First-principles data

Formula, Symmetry, Functional, Maximum polar-mode LO frequency ωLO [cm⁻¹]
LaAu2S4O16, "C2/m, #12", r²SCAN and HSE06, 1277
Ag2Al2TeS3, C2, r²SCAN, 475
YAM (Al2Y4O9), -, r²SCAN, 926
Ag3VSe4 (silver vanadium selenide), "P-43m, #215", r²SCAN and r²SCAN+rVV10, 310
NaSrAs (sodium strontium arsenide), "P-62m, #189", r²SCAN and r²SCAN+rVV10, 221
NaBaSbS3, P21/c, r²SCAN and r²SCAN+rVV10, 351
PtS2 (platinum sulfide), "P6_3mc, #186", r²SCAN and r²SCAN+rVV10, 346
Ca3Zr2SnN6 (calcium zirconium tin nitride), "C2/m, #12", r²SCAN, 616
CrF3 (chromium fluoride), "R-3c, #167", PBEsol+U, 694
CuCaGe2O6, "P2_1/c, #14", r²SCAN and HSE06, 885
alpha-VAgO3, "C2/c, #15", r²SCAN, 944
B1 LuN, -, r²SCAN, 545
langasite-type NbAl3Sr3Si2O14, -, r²SCAN, 1049
Ba3LaYS6 (barium lanthanum yttrium sulfide), "R-3c, #167", r²SCAN and r²SCAN+rVV10, 316
Sb2F7, "P2_1/m, #11", r²SCAN and r²SCAN+rVV10, 686
Cd2ZnS3, Imm2, r²SCAN, 325